r²SCAN with HSE06 band edges predicts that a Sn atom occupying a Bi lattice site (Sn_Bi) in Bi₁₄Mo₅O₃₆ [C2, monoclinic] (Wyckoff 4c, x = 0.24, y = 0.0, z = 0.81, in the chemical potential limit that most favors the defect) has a formation energy with Fermi level in mid gap of 1.10 eV. r²SCAN+U gives HgNpO₈P₂ [C2/m, monoclinic] a field gradient Vzz (Hg) of -58.0 ×10²¹ V/m², a field gradient's asymmetry (Hg) of 0.04, a quadrupole coupling size (Hg) of 543 MHz and a highest NQR line (Hg) of 271 MHz. r²SCAN with spin–orbit coupling gives Hf₂Mn₃V [R3̄m, rhombohedral] an orbital moments (spins along c, Hf) of -0.042 μB, an orbital moments (spins along c, V) of -0.096 μB, an orbital moments (spins along c, Mn) of -0.003 μB, an orbital moments (spins along a, Hf) of -0.060 μB and an orbital moments (spins along a, Mn) of 0.003 μB. r²SCAN with HSE06 band edges gives a Zr-on-Ge antisite defect (Zr_Ge) in scheelite-type zirconium germanate (in the growth environment that most promotes this defect) (remark: further charges may be stable) a formation energy with Fermi level at valence band top (charge 0) of 0.54 eV.